Calculated properties

Crystal & Symmetry & Functional & Result \\
\hline
Cs2AcNp3O12 & C2/m & r2SCAN+U & Np 6d PDOS per atom integrated over occupied states 1.7; VBM-referenced center of mass of the occupied Np 6d partial DOS -3.25 eV; Np 5f PDOS per atom integrated over occupied states 3.6; VBM-referenced center of mass of the occupied Np 5f partial DOS -1.58 eV; O 2p PDOS per atom integrated over occupied states 4.5; VBM-referenced center of mass of the occupied O 2p partial DOS -2.16 eV \\
Cs₄La₃NpS₈ & R3̄m, #166 & r2SCAN+rVV10 & Cs 5p PDOS per atom integrated over occupied states 6.0; VBM-referenced center of mass of the occupied Cs 5p partial DOS -9.27 eV; La 5d PDOS per atom integrated over occupied states 1.7; La 4f PDOS per atom integrated over occupied states 0.2; VBM-referenced center of mass of the occupied La 4f partial DOS -2.15 eV; Np 6d PDOS per atom integrated over occupied states 1.9 \\
AsS₂ & P1̄, #2 & r2SCAN+rVV10 & As 4s PDOS per atom integrated over occupied states 1.8; VBM-referenced center of mass of the occupied As 4s partial DOS -10.07 eV; As 4p PDOS per atom integrated over occupied states 2.7; S 3p PDOS per atom integrated over occupied states 4.3; VBM-referenced center of mass of the occupied S 3p partial DOS -3.00 eV \\
Cs₃NbPo₄ & I4̄3m, #217 & r2SCAN+rVV10 & Cs 5p PDOS per atom integrated over occupied states 6.0; VBM-referenced center of mass of the occupied Cs 5p partial DOS -8.54 eV; Nb 4d PDOS per atom integrated over occupied states 4.0; VBM-referenced center of mass of the occupied Nb 4d partial DOS -1.58 eV; Po 6p PDOS per atom integrated over occupied states 4.7; VBM-referenced center of mass of the occupied Po 6p partial DOS -1.14 eV \\